Calculated properties

When TaI2Cl2 (Immm) is calculated with r²SCAN+rVV10, the electron effective mass along c is 1.2 m_e, the electron effective mass along [100] is 3.2 m_e and the electron mass parallel to the b-axis is 3.6 m_e.
We ran DFT-HSE06 on Ag2AlF5 (Immm) and found that its computed bandgap is 3.5 eV.
When Ba7Pt3 (P63mc) is calculated with DFT-r2SCAN, the bandgap calculated with spin–orbit coupling (SOC) is 0.00 eV.
When La2NiIr4Ge3 (P-4m2, no. 115) is calculated with DFT-r2SCAN, the N(EF) with SOC is 0.55 per eV per atom.
We ran DFT-HSE06 on SrCa3N2I2 (P3m1) and found that its computed bandgap is 3.2 eV.
When Ba3Rh4In2 (C2/m, no. 12) is calculated with DFT-r2SCAN, the absorption cross section per particle volume (C_abs/V) for a small sphere immersed in water, 400 to 700 nm is 17 μm²/μm³ and the absorption cross section per particle volume (C_abs/V) for a small sphere immersed in water, 700 to 1350 nm is 5.5 μm²/μm³.
When TaNbCAs (P-6m2, no. 187) is calculated with DFT-r2SCAN, the average Bader volume of Ta is 12.5 Å³, the average Bader volume of Nb is 12.5 Å³, the average Bader volume of C is 11.9 Å³ and the average Bader volume of As is 20.3 Å³.
When SnGe7 (P-43m, no. 215) is calculated with DFT-r2SCAN, the L* (CIELAB colour) is 72, the redness (a*) is 2, the b* value is -1 and the chroma C* is 2.
When Pd8BiP2 (C2/m, no. 12) is calculated with DFT-r2SCAN, the absorptive part of the interband relative permittivity at 0.5 eV is 72, the absorptive part of the interband relative permittivity at 0.75 eV is 46, the absorptive part of the interband relative permittivity at 1 eV is 39, the absorptive part of the interband relative permittivity at 1.25 eV is 28, the absorptive part of the interband relative permittivity at 1.5 eV is 22 and the absorptive part of the interband relative permittivity at 2 eV is 16.
We ran r²SCAN+U on BiMn2PtO8 (Cmmm, no. 65) and found that its absorptive part of the interband relative permittivity at 3 eV is 6.2 and its absorptive part of the interband relative permittivity at 5 eV is 7.0.
We ran r²SCAN+rVV10 shifted to the HSE06 gap on Ta4OTe9I4 (C2/c) and found that its refractive index n at 9° from [100] (λ = 589 nm) is 3.42, its refractive index (589 nm, nearly ⊥ ab plane) is 4.13 and its refractive index for 589 nm light polarised parallel to the b-axis is 4.24.
When C15H13Br2ClN2O3 (P-1, no. 2) is calculated with DFT-HSE06, the computed bandgap is 3.0 eV.